With harmonic transition-state theory on optB88-vdW//rev-vdW-DF2, we obtain for the reaction SiH3CH3* → CH3* + SiH3* on Si-terminated IrSi(011) (axes b < a < c) precovered with 2.5 CH2CHCH2 per nm² (1.57 nm² surface supercell) (remark: the same calculation in rev-vdW-DF2 missed its lab check on clean surfaces' barriers) a decadic logarithm of the forward rate coefficient in s⁻¹ at 200 °C of -9.6, a decadic logarithm of the forward rate coefficient in s⁻¹ at 300 °C of -5.9, a decadic logarithm of the forward rate coefficient in s⁻¹ at 400 °C of -3.3 and a base-10 logarithm of the reaction probability per incident gas molecule at 300 °C, if not blocked by the layer of -17.9.